DFT results

1. zinc-blende aluminum phosphide, uniaxially strained by +2.4% along [111]: DFT-LDA calculated band gap 1.34 eV; vs experiment: unstrained AlP (F-43m): band gap 2.5 eV (0 K)
2. CsSiSe₃ in P1̄, No. 2: HSE calculated band gap 2.42 eV